First-principles data

Calculations on strontium technetium nitride (SrTcN₃) in C2/c, #15 with r²SCAN yield a m*_DOS,e of 6.68 m₀, a DOS effective mass md* for holes of 4.74 m₀, a smallest vertical gap to the next band up among states near the conduction band edge of 0.01 eV, an electron effective mass in the lightest direction of 1.95 m₀, a m*e along the heaviest axis of 9.02 m₀ and an energy separation between the CBM and the opposite-spin conduction band edge of 0.00 eV.
Calculations on the (0001) face of Zr₂BSb in P6₃/mmc, #194 with r²SCAN yield a work function φ of 4.87 eV.